Computed values

Compound	System	Functional	Remark	Result
S at the coincidence heterointerface of Ir(111) on Si-terminated 3C-SiC(111)	one solute atom per 0.77 nm², matched at 4:3 surface cells, rotated by 30°, SiC strained by 1.9% and 1.9%	r²SCAN	not checked against measurements; an idealized interface, with no sites tried inside the SiC; the conductor would break within itself first	ΔE_seg (free surface) for a solute moving from a bulk Ir substitutional site onto the Ir fracture surface, negative if bound -5.02 eV
hydrogenated amorphous silicon nitride (SiN:H) with 20% H (modelled as Si44N62H26)	one Xe atom	PBE0-D3(BJ) on r2SCAN+rVV10 geometries	not checked against measurements; the glass is a bond-switching model; in some cells counted from a lower form of the glass	median migration energy E_m of 5 model cells (deepest site to the peak of the lowest-barrier path across the glass) 4.37 eV
SiH3 adlayer on Si-terminated C54-TiSi2(111)	1.36 nm² cell	optB88-vdW//rev-vdW-DF2	not checked against measurements; the surface itself rearranges; lies above a mixture of thinner and denser layers in rev-vdW-DF2	ΔE_f per adsorbate at 7.3 nm^-2 vs. SiH4(g) and H2(g), mean -0.24 eV
clean Si(001)-(2×1) surface	reaction SiH3CH3(g) → SiH2CH3* + H* (dissociative adsorption; SiH2CH3 goes to the Si atom and H to the Ga atom) at the two atoms of one dimer (bare Si and bare Ga), 2.36 nm² cell	transition-state theory on rev-vdW-DF2//r2SCAN+rVV10	r2SCAN+rVV10 missed its lab check on barriers; a lower path may exist	lg(k/s⁻¹), adsorbed state → TS, at 800 °C 9.3; lg(k/s⁻¹), adsorbed state → TS, at 1000 °C 9.8
the aqueous conversion of [Pb(C2H6O7P2)(H2O)3] (roughly square pyramidal, singlet, ligand bound by 2 phosphoryl O, protonated at alcohol O and phosphoryl O ×2) to [Pb(C2H6O7P2)(H2O)2] (seesaw, singlet, ligand bound by 2 phosphoryl O, protonated at alcohol O and phosphoryl O ×2)	balanced by liquid water; ligand, in any protonation state: 1-hydroxyethane-1,1-diphosphonate	LC-ωPBE-D3(BJ)/SMD//B3LYP-D4 with no outer waters	not checked against measurements	Gibbs energy change under standard-state conditions at 25 °C -10.6 kJ/mol
monoclinic ZrO2	Cl on the O site paired with the O vacancy (Cl_{O}–V_{O}), in its lowest form at each charge	r²SCAN	not checked against measurements	relaxation volume (charge state +3, electron reservoir at the VBM) 8.9 Å^3; relaxation volume in charge state +3 with the Fermi level at the conduction band minimum 9.3 Å^3; linear strain dependence of the formation energy under in-plane biaxial tension on (001), defect charge +3, Fermi level pinned at the valence band edge -115 meV/%; rate of change of formation energy with axial tensile strain, stress applied along [100] only, charge +3, electron chemical potential at the valence band maximum -13 meV/%
a (001) superlattice of rutile TiO2 and GeO2	3 and 1 cation planes in turn, stress-free, space group Amm2, the ideal rutile cell's axes a ≤ b, single domain at 0 K and fixed strain	GGA-PBEsol	the same calculation in r2SCAN+rVV10 missed its lab check; the cell is polar, so this may be a frozen ferroelectric's response; undoped rutile TiO2 comes out much too soft	isotropic average of the static dielectric tensor 81.1; static dielectric constant perpendicular to the layers 135; static dielectric constant ε_0 in the a direction 54.3; static permittivity ε_b 54.3; c-axis static κ 135
ruthenium interstitial in amorphous Ta2O5	mean over cells' lowest sites	PBEsol on r2SCAN geometries	not checked against measurements; a learned potential made the glass; charge or spin leaves the guest in some cells; this method may prefer other sites; inside a band	(0/−) thermodynamic transition level above the valence band edge 3.46 eV